Calculated properties

formula & space group & functional & formation energy [eV/atom] \\
\hline
tetragonal Mg7S5Se2 & I-4m2, no. 119 & PBEsol & -1.4 \\